DFT results

MGGAC run on Al2PdZr (Cmcm, No. 63) finished: density of states within about 0.2 eV of the Fermi energy = 0.373 states/eV per atom